formula; space group; functional; formation energy [eV/atom]
AgGaO2; P3m1; SevenNet-0 (machine-learned potential); -0.97